{"formula": "otherwise H-covered Si(110)", "case": "band of the Ge-Si stretch of SiH2 bonded to Cl and Ge (one mode per cell) at the reacting site after the step SiH2Cl2(g) → SiH2Cl* + Cl* (at two bonded surface atoms (bare Si and bare Ge)), 1.3 nm² cell", "xc": "rev-vdW-DF2", "remark": "not checked against measurements; the product may have lower forms; less sure, as it couples to atoms that were held", "integrated IR absorption intensity per cell, polarised along the surface normal [km/mol]": 0.0}
{"formula": "product complex (PC) for the silylation Ta(CH₃O)₅(g) + SiH₄(g) → Ta(CH₃O)₄(SiH₃)(g) + CH₃OH(g)", "case": "singlet", "xc": "ωB97M-V//ωB97X-D3(BJ)", "remark": "not checked against measurements", "H(298 K) − ΣH(free reactants, 298 K) [kJ/mol]": 76.1}
{"formula": "a-InGaZnO (In:Ga:Zn = 1:1:4)", "case": "Zn atom (bonded to 4 O at 1.96 to 2.10 Å), defect-free, quenched sample 5", "xc": "HSE06 on r²SCAN geometries", "remark": "such values missed their lab check; a learned potential made the glass", "QCC C_Q for Zn-67 [MHz]": 23.5}
{"formula": "single Ti adatom on α-cristobalite SiO2(101) with 2.4 OSiMe3 and 2.4 OH per nm²", "case": "unreacted with the surface", "xc": "rev-vdW-DF2", "remark": "the same calculation in r2SCAN+rVV10 missed its lab check; may include a change of the surface itself; an atom lies within the surface", "energy required to remove the adatom from the surface to vacuum as a free atom [eV]": 0.86}